DFT results

1. trigonal MgIn6Sn2(11-20) surface in P-3m1, slab thickness = 10.3 Å: optB88-vdW (remark: doubtful) DOS near EF (about ±0.2 eV) 0.365 states/eV per atom
2. orthorhombic CaCu2O3 in Pmmn, Ag_Cu, site fraction 1/16: PBEsol energy of substitution 0.94 eV
3. NaCl-type ScS, As_Sc, site fraction 1/16: HSE06 energy of substitution 6.62 eV
4. tetragonal Ti3VC2N2 in P4/mmm, Sn_V, site fraction 1/4: PBEsol+DMFT max. long-lived d moment (PM state) 0.340 Bohr magnetons, largest instantaneous d-shell magnetic moment 1.778 Bohr magnetons